DFT results

According to MACE-MPA-0 (machine-learned potential), the (100) surface of MnN (I4/m) (11.1 Å film) has a specific surface energy of 0.69 J/m2.
According to r²SCAN, the (110) surface of Rb2KRhF6 (Fm-3m) (12.6 Å film) has a specific surface energy of 0.36 J/m2.
According to HSE06, the (001) surface plane of CsAlSe2 (C2/c, no. 15) (11.1 Å film) has a specific surface energy of 0.41 J/m2.
At the PET-MAD-S 1.6 (machine-learned potential) level, the (100) surface plane of SrPdAuSn2 (P4/nmm, no. 129) (9.3 Å film) shows a specific surface energy of 0.74 J/m2.
At the HSE12 level, the (100) surface of Ba2RhPdGa (P4/nmm) (8.9 Å film) (remark: doubtful: it includes the strain energy of another functional's geometry) shows a specific surface energy of 0.68 J/m2.
According to r²SCAN+rVV10, the (001) surface plane of Mg3PdAu (Cmcm, no. 63) (9.4 Å film) (remark: doubtful: it includes the strain energy of another functional's geometry) has a specific surface energy of 1.15 J/m2.
At the r²SCAN level, the (010) surface plane of La3GaSi (P2_1/m, no. 11) (9.7 Å film) (remark: doubtful: it includes the strain energy of another functional's geometry) shows a specific surface energy of 0.92 J/m2.
At the PBEsol level, the (010) surface plane of TlF (Pmmn, no. 59) (8.9 Å film) shows a specific surface energy of 0.18 J/m2.
According to HSE06, the (111) surface plane of vacancy-ordered double perovskite Cs2TeBr6 (6.3 Å film) has a specific surface energy of 0.05 J/m2.
According to r²SCAN+D4, the (100) surface of In3N2P (Imm2) (7.4 Å film) has a specific surface energy of 1.10 J/m2.
At the r²SCAN+D3(BJ)-ATM level, the (100) surface of Ga5NPAs3 (Imm2) (7.6 Å film) (remark: doubtful: it includes the strain energy of another functional's geometry) shows a specific surface energy of 0.80 J/m2.
At the r²SCAN level, the (100) surface plane of AgCu2Al2 (P4/mbm, no. 127) (3.6 Å film) shows a specific surface energy of 1.15 J/m2.
According to PBEsol, the (110) surface plane of MgYPdAg (F-43m, no. 216) (12.0 Å film) has a specific surface energy of 1.07 J/m2.
At the GAM level, the (110) surface plane of Heusler NbNi2Sn (10.8 Å film) (remark: doubtful: it includes the strain energy of another functional's geometry) shows a specific surface energy of 1.78 J/m2.
At the HSE06 level, the (100) surface of Cd5S4Te (I-4m2) (6.3 Å film) shows a specific surface energy of 0.37 J/m2.
At the r²SCAN+SOC level, the (110) surface plane of CdSn4Se5 (I4/m, no. 87) (13.2 Å film) (remark: doubtful: it includes the strain energy of another functional's geometry) shows a specific surface energy of 0.19 J/m2.
According to PBEsol, the (010) surface of La5FeAg2 (Pbam) (12.2 Å film) has a specific surface energy of 0.77 J/m2.
At the HSE12+SOC level, the (001) surface plane of PtSTe (P2_1/m, no. 11) (13.4 Å film) (remark: doubtful: it includes the strain energy of another functional's geometry) shows a specific surface energy of 0.94 J/m2.
According to r²SCAN+SOC, the (111) surface plane of ceria (CeO2) (15.6 Å film) has a specific surface energy of 0.86 J/m2. In experiments on CeO2 (Fm-3m), the mean surface energy is 1.16 J/m² (surface enthalpy, anhydrous surface, averaged over facets, calorimetry on nanoparticles).
According to PBEsol, the (110) surface plane of MgRh5Zn4 (P4/mmm, no. 123) (6.4 Å film) has a specific surface energy of 1.95 J/m2.
According to r²SCAN, the (110) surface plane of Mn2CoAl (P4mm, no. 99) (6.0 Å film) has a specific surface energy of 1.71 J/m2.
At the HSE12s level, the (10-10) surface plane of PdNiGe (P-62m, no. 189) (10.8 Å film) (remark: doubtful: it includes the strain energy of another functional's geometry) shows a specific surface energy of 1.61 J/m2.
At the PBEsol level, the (110) surface plane of BaMg3 (Fm-3m, no. 225) (11.0 Å film) shows a specific surface energy of 0.58 J/m2.
According to PBEsol, the (11-20) surface plane of Au2SbTe (R-3m, no. 166) (4.0 Å film) has a specific surface energy of 0.68 J/m2.
According to PET-OMat-S (machine-learned potential), the (100) surface plane of IrCoNi2Al4 (I4mm, no. 107) (10.0 Å film) has a specific surface energy of 1.73 J/m2.
According to MS0, the (010) surface plane of V4Ni2P3 (Amm2, no. 38) (5.2 Å film) (remark: doubtful: it includes the strain energy of another functional's geometry) has a specific surface energy of 1.99 J/m2.
At the PET-OMat-S (machine-learned potential) level, the (010) surface of Y3RhNi (P21/m) (5.9 Å film) shows a specific surface energy of 0.99 J/m2.
According to BEEF-vdW, the (11-20) surface of Zr2TiN (P63/mmc) (7.9 Å film) (remark: doubtful: it includes the strain energy of another functional's geometry) has a specific surface energy of 1.92 J/m2.
According to HISS, the (001) surface plane of Ca3Ga4Si2 (C2/m, no. 12) (16.5 Å film) (remark: doubtful: it includes the strain energy of another functional's geometry) has a specific surface energy of 0.78 J/m2.
According to PET-OMat-S (machine-learned potential), the (110) surface plane of MoPAs (C2/m, no. 12) (11.8 Å film) has a specific surface energy of 1.19 J/m2.
According to r²SCAN+rVV10, the (001) surface of Pd2AsSe (P21/c) (5.7 Å film) (remark: doubtful: it includes the strain energy of another functional's geometry) has a specific surface energy of 1.01 J/m2.
According to HSE03, the (10-10) surface of Zr3Co2PtAl3 (P-62m) (12.0 Å film) (remark: doubtful: it includes the strain energy of another functional's geometry) has a specific surface energy of 2.21 J/m2.